Calculated properties

RhAuZn (P63/mmc) | HSE06 hybrid DFT | computed band gap 0.0 eV
AlLiCs2As2 (Ibam) | HSE06 hybrid DFT | computed band gap 2.1 eV
AgSrTeF (P4/nmm) | GW (G0W0 from r²SCAN) | computed band gap 2.6 eV
U2TlSe6 (Immm) | HSE06 hybrid DFT | computed band gap 0.0 eV
Rh3Ni3Se8 (R-3m) | HSE06 hybrid DFT | computed band gap 0.0 eV
WScBa2O6 (R-3m) | GW (G0W0 from HSE06) | computed band gap 1.1 eV
Y2ZnCrO6 (P-1) | HSE06 hybrid DFT | computed band gap 2.3 eV
Sn2IrRuMg4 (P-6m2) | r2SCAN meta-GGA | computed band gap 0.0 eV